Calculated properties

Within r2SCAN, Re at the (11-21)[1-100] symmetric tilt grain boundary in hcp Ru (substituting for Ru 1.9 Å from the boundary plane, one solute atom per 0.84 nm²) (remark: this method missed its lab check) is found to have an energy change on moving the solute from a substitutional site in bulk Ru to the segregation site of -0.03 eV.